Within DFT-PBEsol, orthorhombic S1 Se1 Sn1 Zn1 [Pmmn, #59] is found to have a calculated density of 5.758 g/cm³, a mean NN distance of 2.587 Å, a length of lattice vector a of 3.809 Å, a cell length b of 5.596 Å, a length of lattice vector c of 7.987 Å and a Zn-site bond length averaged over the 6 nearest neighbours of 2.647 Å.

When Fe1 Ti2 (Fd-3m) is measured, a = 11.33 Å. cubic Fe1 Ti2 [Fd-3m, #227] was studied in DFT-PBEsol, where its calculated density equals 5.932 g/cm³, its mean NN distance equals 2.493 Å, its length of lattice vector a equals 11.07 Å and its Fe-site bond length averaged over the 6 nearest neighbours equals 2.493 Å.

orthorhombic F1 H1 I2 K1 V1 [Pmmm, #47] was studied in DFT-PBEsol, where its calculated density equals 4.215 g/cm³, its mean NN distance equals 2.436 Å, its length of lattice vector a equals 3.831 Å, its cell length b equals 3.933 Å, its length of lattice vector c equals 9.515 Å and its first-shell ⟨d⟩ at the I site equals 2.691 Å.

Within DFT-r2SCAN, CdAg3 [Cmcm] is found to have a calculated density of 10.05 g/cm³, a mean NN distance of 2.902 Å, a length of lattice vector a of 5.821 Å, a cell length b of 10.20 Å, a length of lattice vector c of 4.855 Å and a shortest distance between silver and a neighbouring atom of 2.899 Å.